DFT results

Fe4CoNi3B4 (#38), neutral B on the Fe site (next to 4 B, 1 Co, 3 Fe and 7 Ni), 36-atom cell, from the pure elements
functional: HSE06
remark: doubtful: it includes the strain energy of another functional's geometry
E_f: 1.46 eV

YHfNi2Al4 (#38), (010) face, 8.1 Å film
functional: AM05
work function φ: 3.77 eV

Ga5Al3P8 (#8), N-for-P substitution (site 4 of 8), 1 in 16
functional: r²SCAN+D3(BJ)
remark: doubtful: the cell isn't fully relaxed
substitutional energy: 0.78 eV

Cr2CoGaO6 (#146), Ni-for-Co substitution, 25% Ni
functional: TASK
computed E_LUMO − E_HOMO: 0.000 eV

AsP3, Pb-for-As substitution in a sheet, 1 in 12
functional: LDA
remark: doubtful: it includes the strain energy of another functional's geometry
substitutional energy: 1.08 eV

Pd4P (#88), (001) face, 5.6 Å film
functional: r²SCAN+SOC
work function φ: 4.62 eV

4H-germanium, Li at a substitutional site (site 2 of 2), 3.12% Li
functional: GFN1-xTB (tight binding)
computed E_LUMO − E_HOMO: 0.000 eV

Sn2GeSi2 (#1), Sb-for-Sn substitution (site 2 of 4), 1 in 12
functional: PET-OMAD-S+D3(BJ) (machine-learned potential)
substitutional energy: 0.40 eV

SnGe12Si3 (#6), neutral Ge on the Si site (site 3 of 3), 32-atom cell, from the pure elements
functional: BEEF-vdW
remark: doubtful: it includes the strain energy of another functional's geometry
E_f: 0.01 eV

Ir3Ni3GeSi5 (Pmm2)
functional: SCAN+rVV10
remark: doubtful: it includes the strain energy of another functional's geometry
formation energy: -0.44 eV per atom

Mg3VRh4 (#166)
functional: PBEsol
formation energy: -0.46 eV per atom

Si2CSn (#42), (100) face, 9.2 Å film
functional: HSE06
E_vac − E_CBM: 3.99 eV

Sc2ZnAl (#123)
functional: r2SCAN
computed bandgap: 0.00 eV

La4Y4Sc (I4/mmm)
functional: PET-MAD-S 1.6 (machine-learned potential)
remark: without LO-TO splitting
ω_max(Γ): 137 cm^-1

Hf2Sn2PtSe10 (#8), 2D sheet, 1 layer
functional: rVV10
energy of cleavage: 0.39 J m-2

VMoPt12Pd2 (#139)
functional: HSE06
DOS near EF (about ±0.4 eV): 0.733 states/eV per atom
highest zone-center phonon frequency of the computed cell: 205.4 cm^-1
energy relative to the composition-weighted average of VPt6Pd and MoPt6Pd in their P4/mmm forms: 0.149 meV atom⁻¹

Al2Te5 (I4/m)
functional: HSE06
Hill shear modulus: 16.85 GPa
modulus of elasticity (Hill average): 36.79 GPa
C11: 36.66 GPa
C12: -7.92 GPa
C13: 7.13 GPa
C33: 62.42 GPa

CaAl2SiO6 (#9), Zn-for-Al substitution (4-fold site), 1 in 8
functional: r2SCAN
substitutional energy: 6.63 eV

MgAgCu (#129), (001) face, 10.0 Å film
functional: r²SCAN+SOC
computed bandgap: 0.00 eV

ScPtIn2 (#139)
functional: PBEsol
B0: 85 GPa

Na3TeH (#194), P-for-Te substitution, 1 in 6
functional: RS-DDH
total spin magnetic moment of the cell: 1 μB
highest spin moment of any atom: 0.327 μB

IrCu3 (#194), (10-10) face, 4.5 Å film
functional: SevenNet-l3i5 (machine-learned potential)
specific surface energy: 1.33 J m-2

La4In2O (#139), (100) face, 12.2 Å film
functional: MVS
DOS near EF (about ±0.2 eV): 0.778 states/eV per atom

Ti2W3C2N3 (#156), neutral missing W atom (site 2 of 3), 40-atom cell, from the pure elements
functional: PBEsol
E_f: 4.20 eV